Computed values

Formula  System  Functional  Remark  Result
missing gallium atom with 3 added H near the interface of amorphous Al₂O₃ on amorphous InGaZnO₄  0.4 Å into the amorphous InGaZnO4 from interface 1  HISS  one site in one model; the defect moves or rebonds away from this site; includes a wider rearrangement of the stack; not checked against measurements  binding energy of 3 H relative to free atoms (positive = bound), in charge state +3 before and after 13.45 eV; −ΔE for the capture of 3 free H atoms, E_F at the VBM of a-InGaZnO₄ 16.06 eV
a Si vacancy with added 3 H near the interface of SiO2 on the polar faces of 4H-SiC  3.2 Å into the 4H-SiC from interface 1, the Si face, (0001), of 4H-SiC against SiO2  DFT-r2SCAN  one site in one model; the defect moves or rebonds away from this site; not checked against measurements  binding energy of 3 H relative to free atoms (positive = bound), in charge state 0 before and after 12.41 eV; binding energy (positive if bound) relative to 3 free H atoms (Fermi level at the VBM of 4H-SiC) 10.03 eV
a Ga vacancy with added 3 H near the interface of amorphous SiO2 on amorphous InGaZnO4 (model 2)  2.4 Å into the amorphous InGaZnO4 from interface 1  DFT-r2SCAN  one site in one model; the defect moves or rebonds away from this site; includes a wider rearrangement of the stack; not checked against measurements  binding energy of 3 H relative to free atoms (positive = bound), in charge state 0 before and after 13.32 eV; E_bind(3 H) referenced to free atoms, positive for binding, at E_F = E_C of a-InGaZnO₄ 11.60 eV
V_In + 3H near the interface of a-Al₂O₃ on bixbyite In₂O₃(001)  3.7 Å into the bixbyite In2O3 from interface 1  DFT-HSE06  one site in one model; not checked against measurements  binding energy of 3 H relative to free atoms (positive = bound), in charge state +1 before and after 14.54 eV; binding energy of 3 H relative to free atoms (positive = bound), in charge state 0 before and after 14.85 eV; binding energy (positive if bound) relative to 3 free H atoms (Fermi level at the VBM of bixbyite In2O3) 14.54 eV; binding energy (positive if bound) relative to 3 free H atoms (Fermi level at mid-gap of bixbyite In2O3) 14.85 eV; binding energy (positive if bound) relative to 3 free H atoms (Fermi level at the CBM of bixbyite In2O3) 12.50 eV